Computed values

compound  symmetry  system  functional  remark  result
ordered W₀.₅Mo₀.₅Se₂  Pmma  freestanding sheet, 3 layers  PBE+D3(BJ)  -  mean distance to the nearest neighbour 2.532 Å; height between the outermost atoms 16.16 Å; mean spacing of the layers 6.399 Å
Y₂In (101̄0)  P6₃/mmc  18.5 Å film  GGA-PBEsol  -  mean distance to the nearest neighbour 3.118 Å; distance between the film's outermost nuclei 16.86 Å; shortest distance between two atoms 2.969 Å
RbFeMo₂O₈ (101̄0)  P3̄m1  14.6 Å film  DFT-LDA  -  mean distance to the nearest neighbour 1.822 Å; distance between the film's outermost nuclei 12.42 Å; shortest distance between two atoms 1.645 Å
PbCrO₄ (001)  P2₁/c  10.4 Å film  GGA-PBEsol  doubtful  mean distance to the nearest neighbour 1.778 Å; distance between the film's outermost nuclei 9.941 Å; shortest distance between two atoms 1.611 Å
hcp Co (101̄0)  -  10.6 Å film  GGA-PBEsol  -  mean distance to the nearest neighbour 2.413 Å; distance between the film's outermost nuclei 9.060 Å; shortest distance between two atoms 2.391 Å
ordered Ta₀.₅Nb₀.₅C (112̄0)  P6̄m2  6.0 Å film  DFT-LDA  -  mean distance to the nearest neighbour 2.088 Å; distance between the film's outermost nuclei 4.387 Å; shortest distance between two atoms 2.020 Å
ordered Ga₀.₅Al₀.₅N (112̄0)  P3m1  9.4 Å film  GGA-PBEsol  -  mean distance to the nearest neighbour 1.866 Å; distance between the film's outermost nuclei 7.988 Å; shortest distance between two atoms 1.797 Å
LaAg₂ (110)  Imma  10.0 Å film  GGA-PBEsol  -  mean distance to the nearest neighbour 2.875 Å; distance between the film's outermost nuclei 9.151 Å; shortest distance between two atoms 2.756 Å
PbSnTe2  -  (110) film, about 10 Å thick ({100} on the underlying cubic axes), with Pt for the outermost Sn  GGA-PBEsol  -  mean distance to the nearest neighbour 2.950 Å; height between the outermost atoms 6.199 Å; distance from a replaced site to the nearest atom of the rest of the film 2.644 Å
PdNiAlBi (100)  Pmn2₁  8.3 Å film  GGA-PBE  -  mean distance to the nearest neighbour 2.525 Å; distance between the film's outermost nuclei 6.617 Å; shortest distance between two atoms 2.425 Å
TiNbGe₂Si₂ (100)  C2  4.3 Å film  GGA-PBEsol  -  mean distance to the nearest neighbour 2.539 Å; distance between the film's outermost nuclei 2.546 Å; shortest distance between two atoms 2.453 Å
HfTaC2  R-3m  (11-20) surface, 6.4 Å film  r²SCAN  -  mean distance to the nearest neighbour 2.107 Å; distance between the film's outermost nuclei 4.739 Å; shortest distance between two atoms 2.048 Å
ordered PbS₀.₈Se₀.₂ (110)  I4/mmm  11.8 Å film  DFT-LDA  -  mean distance to the nearest neighbour 2.767 Å; distance between the film's outermost nuclei 9.023 Å; shortest distance between two atoms 2.731 Å
Ca2PbF6  P-3m1  (10-10) surface, 10.4 Å film  GGA-PBE  -  mean distance to the nearest neighbour 2.301 Å; distance between the film's outermost nuclei 9.605 Å; shortest distance between two atoms 2.120 Å
CoCu  P-6m2  (11-20) surface, 7.5 Å film  GGA-PBE  -  mean distance to the nearest neighbour 2.394 Å; distance between the film's outermost nuclei 6.233 Å; shortest distance between two atoms 2.325 Å
ZrTi₂SnTe₈  P2/m  freestanding sheet, 3 layers  PBE+D3(BJ)  -  mean distance to the nearest neighbour 2.792 Å; height between the outermost atoms 16.54 Å; mean spacing of the layers 6.463 Å
ordered NbWTe₁.₅Se₂.₅  -  freestanding sheet  GGA-PBEsol  -  mean distance to the nearest neighbour 2.583 Å; height between the outermost atoms 3.964 Å; lattice constant a 6.741 Å; lattice constant b 6.790 Å; mean distance from Se to its 3 nearest neighbours 2.559 Å; mean distance from Te to its 3 nearest neighbours 2.759 Å
ordered Hf₀.₅Ti₀.₅O₂ (001)  P2₁  5.0 Å film  GGA-PBEsol  -  mean distance to the nearest neighbour 1.934 Å; distance between the film's outermost nuclei 4.373 Å; shortest distance between two atoms 1.883 Å
WSSe  Cm  freestanding sheet, 1 layer  r2SCAN+D3(BJ)  -  mean distance to the nearest neighbour 2.445 Å; height between the outermost atoms 3.434 Å; lattice constant a 3.236 Å; lattice constant b 5.593 Å
NaLaO2  I41/amd  (001) surface, 5.7 Å film  GGA-PBEsol  -  mean distance to the nearest neighbour 2.344 Å; distance between the film's outermost nuclei 2.913 Å; shortest distance between two atoms 2.301 Å
niningerite (MgS)  -  (001)-oriented surface, 15.5 Å film  GGA-PBEsol  -  mean distance to the nearest neighbour 2.556 Å; distance between the film's outermost nuclei 13.11 Å; shortest distance between two atoms 2.496 Å
PbSnO₂  Pmma  freestanding sheet, 2 layers  r2SCAN+rVV10  -  mean distance to the nearest neighbour 2.231 Å; height between the outermost atoms 7.620 Å; mean spacing of the layers 5.070 Å
GaAl₂PAs₂ (010)  Imm2  12.0 Å film  GGA-PBE  -  mean distance to the nearest neighbour 2.409 Å; distance between the film's outermost nuclei 10.50 Å; shortest distance between two atoms 2.354 Å
In2NP  Pmn21  (100) surface, 3.8 Å film  GGA-PBEsol  -  mean distance to the nearest neighbour 2.177 Å; distance between the film's outermost nuclei 3.025 Å; shortest distance between two atoms 2.068 Å
rocksalt BaO (001)  -  8.2 Å film  r²SCAN  -  mean distance to the nearest neighbour 2.685 Å; distance between the film's outermost nuclei 5.465 Å; shortest distance between two atoms 2.638 Å
RhCuAl₄ (100)  I422  6.0 Å film  GGA-PBE  -  mean distance to the nearest neighbour 2.477 Å; distance between the film's outermost nuclei 4.752 Å; shortest distance between two atoms 2.449 Å
Cd₂ZnS₃ (100)  I4̄m2  8.1 Å film  GGA-PBE  -  mean distance to the nearest neighbour 2.413 Å; distance between the film's outermost nuclei 6.543 Å; shortest distance between two atoms 2.312 Å
TiAl₂ (010)  Cmmm  18.2 Å film  GGA-PBE  -  mean distance to the nearest neighbour 2.730 Å; distance between the film's outermost nuclei 16.41 Å; shortest distance between two atoms 2.684 Å
CoPtNiAl₃ (010)  Amm2  6.2 Å film  GGA-PBEsol  -  mean distance to the nearest neighbour 2.467 Å; distance between the film's outermost nuclei 4.401 Å; shortest distance between two atoms 2.411 Å
ZnGeN₂ (112̄0)  R3m  4.8 Å film  GGA-PBE  -  mean distance to the nearest neighbour 1.842 Å; distance between the film's outermost nuclei 3.650 Å; shortest distance between two atoms 1.758 Å
D022 VPd₃ (100)  -  7.6 Å film  GGA-PBEsol  -  mean distance to the nearest neighbour 2.578 Å; distance between the film's outermost nuclei 5.801 Å; shortest distance between two atoms 2.542 Å
BiSbTe3  C2/m  sheet, 2 layers  PBE+D3(BJ)  -  mean distance to the nearest neighbour 3.034 Å; height between the outermost atoms 17.55 Å; mean spacing of the layers 10.08 Å